NV⁻ center in diamond with one Si atom at a side site under (0, 0, +1)% strain and with isotopic abundances of 0.8% ¹³C and 7% ²⁹Si by VASP (PBE) and PyCCE → ¹³C isotropic hyperfine constant a at the C1 site 105 MHz, nuclear-spin memory qubits per defect center 0.285, Ramsey decay time 2.95 µs
neutral VV center in 3C-SiC with 2.2% ¹³C and 0.8% ²⁹Si under (+1.5, +1.5, 0)% strain by our DFT code (PBE, 216 sites) and PyCCE → ¹³C isotropic hyperfine constant a at the C1 site 48.9 MHz, nuclear-spin memory qubits per defect center 0.425, Ramsey decay time 1.81 µs